Ti5Fe4Rh (P4/mmm, no. 123); r2SCAN meta-GGA (remark: doubtful); density of states within about 0.2 eV of the Fermi level 0.570 states/eV per atom; spin polarisation near the Fermi level 4.72 %; shear modulus (Hill average) 70.23 GPa; Young's modulus (Hill average) 153.0 GPa; elastic constant C11 182.9 GPa; elastic constant C12 2.78 GPa
CaPd2Sn (P6_3/mmc, no. 194), (10-10)-oriented surface, 3.9 Å slab; r2SCAN meta-GGA (remark: doubtful); density of states within about 0.2 eV of the Fermi level 0.589 states/eV per atom
TaTiSi2 (R-3m, no. 166), (11-20)-oriented surface, 3.6 Å slab; DFT (PBEsol); density of states within about 0.2 eV of the Fermi level 0.663 states/eV per atom
Ti2Ni (I4/mmm, no. 139), (001)-oriented surface, 14.4 Å slab; DFT-LDA; density of states within about 0.2 eV of the Fermi level 1.692 states/eV per atom; largest spin moment on one atom 0.000 μB
PdAu2Sn2Sb2 (C2/m, no. 12), (110)-oriented surface, 3.9 Å slab; DFT (PBEsol); density of states within about 0.2 eV of the Fermi level 0.283 states/eV per atom
YPt2Ge (P63/mmc), (11-20) surface, 10.8 Å film; r2SCAN+SOC; density of states within about 0.2 eV of the Fermi level 0.428 states/eV per atom
YAu3 (Pmmn, no. 59); MVS; density of states within about 0.2 eV of the Fermi level 0.321 states/eV per atom
ordered Ta0.8Nb0.2Mo (P4/mmm, no. 123), (110)-oriented surface, 4.5 Å slab; vdW-DF2 (remark: doubtful); density of states within about 0.2 eV of the Fermi level 1.501 states/eV per atom
YAuBi2, (101) film, about 8 Å thick ({112} on the underlying tetragonal axes), with Sb for the outermost Bi; HSE06 hybrid DFT; density of states within about 0.2 eV of the Fermi level 0.367 states/eV per atom
LaCoGe2, (001) film, ca. 8 Å thick, outermost cobalt exchanged for nickel; r2SCAN meta-GGA; density of states within about 0.2 eV of the Fermi level 0.549 states/eV per atom
Co2AsTe2 (P63/mmc), sheet, 2 layers; r2SCAN+D3(BJ); density of states within about 0.2 eV of the Fermi level 0.440 states/eV per atom
ZrAu2 (I4/mmm), (100) surface, 5.3 Å film; r2SCAN meta-GGA (remark: doubtful); density of states within about 0.2 eV of the Fermi level 0.617 states/eV per atom
La4PdAg3 (P4/mmm, no. 123), (110)-oriented surface, 10.6 Å slab; AM05 (remark: doubtful); density of states within about 0.2 eV of the Fermi level 1.067 states/eV per atom
TaNb2, (001) film, about 10 Å thick, with Ni for the outermost Nb; DFT-LDA; density of states within about 0.2 eV of the Fermi level 1.140 states/eV per atom
YCo2Si2 (I4/mmm, no. 139), (100)-oriented surface, 7.7 Å slab; r2SCAN meta-GGA; density of states within about 0.2 eV of the Fermi level 0.773 states/eV per atom
Zr5TiC6 (C2/m, no. 12), (100)-oriented surface, 6.9 Å slab; r2SCAN meta-GGA; density of states within about 0.2 eV of the Fermi level 0.152 states/eV per atom
Sc6IrSb2 (P-62m, no. 189), (10-10)-oriented surface, 6.6 Å slab; HSE06 hybrid DFT; density of states within about 0.2 eV of the Fermi level 0.718 states/eV per atom
IrB2 (Pmmn, no. 59); HSE03; density of states within about 0.2 eV of the Fermi level 0.236 states/eV per atom
Ag6Cu (R-3, no. 148); DFT (PBEsol); density of states within about 0.2 eV of the Fermi level 0.265 states/eV per atom; shear modulus (Hill average) 30.62 GPa; Young's modulus (Hill average) 84.85 GPa; elastic constant C11 178.0 GPa; elastic constant C12 101.8 GPa; elastic constant C13 89.47 GPa
HfNbTi3C5 (I4mm, no. 107), (110)-oriented surface, 4.4 Å slab; HSE12s; density of states within about 0.2 eV of the Fermi level 0.196 states/eV per atom
Nb (Cccm, no. 66), (001)-oriented surface, 21.6 Å slab; HSE12s+SOC; density of states within about 0.2 eV of the Fermi level 0.951 states/eV per atom
Fe3As (Pm-3m, no. 221); HSEsol; density of states within about 0.2 eV of the Fermi level 0.213 states/eV per atom; spin polarisation near the Fermi level 7.32 %; largest spin moment on one atom 2.993 μB
Ag2Cu3 (P4/nmm, no. 129), (110)-oriented surface, 8.1 Å slab; DFT (PBEsol); density of states within about 0.2 eV of the Fermi level 0.303 states/eV per atom
TaCo2NiSi5, (11-20) film, ≈8-Å-thick layer with the outermost Co substituted by Pt, indices in the ordered crystal's lattice basis; N12; density of states within about 0.2 eV of the Fermi level 0.413 states/eV per atom